RbSn<sub>2</sub>Cl<sub>5</sub> (I4/mcm), Ga dopant on a Sn site (Ga<sub>Sn</sub>), 12.5% Ga doping / GGA-PBEsol / M<sub>tot</sub> per cell: 1 μ_B / highest spin moment of any atom: 0.377 μ_B
Sn₃Si₅ (Pm), substitutional Er impurity at the Sn site (site 1 of 3), 1/12 substitution / r²SCAN (remark: doubtful) / M<sub>tot</sub> per cell: 2.881 μ_B / highest spin moment of any atom: 2.779 μ_B
CdIn<sub>2</sub>O<sub>4</sub> (I4<sub>1</sub>/amd), Mo dopant on a Cd site (Mo<sub>Cd</sub>), site fraction 1/4 / PBEsol+SOC (remark: doubtful: the moment doesn't fit the electron count, so bands are partly filled on this k-mesh) / M<sub>tot</sub> per cell: 2.12 μ_B / highest spin moment of any atom: 1.591 μ_B / magnitude of the largest atomic orbital magnetic moment: 0.109 μ_B
WZ InP, Ta dopant on an In site (Ta<sub>In</sub>), site fraction 1/18 / r²SCAN+rVV10 / M<sub>tot</sub> per cell: 2 μ_B / highest spin moment of any atom: 0.945 μ_B